Simulation summary

Ga2Ni9Ge (space group #164) | hybrid DFT (HSE06) (remark: doubtful) | ΔE_mix vs. Pm-3m Ni3Ge and Pm-3m Ni3Ga: -26.84 meV per atom
Ni9GaGe2 (space group P-3m1) | mBEEF (remark: doubtful: it includes the strain energy of another functional's geometry) | ΔE_mix vs. Pm-3m Ni3Ge and Pm-3m Ni3Ga: -2.548 meV per atom